DFT results

compound & space group & case & method & elastic shear modulus [GPa] & elastic modulus (E) [GPa] \\
\hline
CoO2H (cobalt oxide hydroxide) & Pnnm, #58 & - & DFT (PBE) & 136 & 342 \\
InPtY & P-62m, #189 & spin-paired calculation & DFT (r2SCAN) & 33 & 90 \\
Heusler MnRh2Ge & Fm-3m, #225 & - & DFT (r2SCAN) & 65 & 178 \\
AlSbO3 & R3m, #160 & - & r²SCAN+rVV10 & 58 & 150 \\
Mn3FeO8H & Pm, #6 & - & DFT (r2SCAN) & 128 & 318 \\
AlBe4Co & F-43m, #216 & - & DFT (PBE) & 160 & 357 \\
Co4Hf3Si4 & Immm, #71 & - & DFT (r2SCAN) & 123 & 304 \\
NiLa2As2 & P63/mmc, #194 & - & DFT (r2SCAN) & 45 & 114 \\
ZrCe2O6 & P-3m1, #164 & - & DFT (r2SCAN) & 88 & 231 \\
HfCu2Si2 & I4/mmm & no spin & DFT (r2SCAN) & 71 & 186 \\
Ti2PbBaO6 & I4mm, #107 & - & DFT (PBE) & 35.5 & 89 \\
LaRhO3 (lanthanum rhodium oxide) & Pnma, #62 & - & DFT (r2SCAN) & 63 & 171 \\